First-principles data

ordered BaSe₀.₅S₀.₂₅Te₀.₂₅ (Pmmm, orthorhombic) | rev-vdW-DF2 | energy of mixing from Ba4Se3Te and Ba4S3Te in the Pmmm structure: -4.530 meV/atom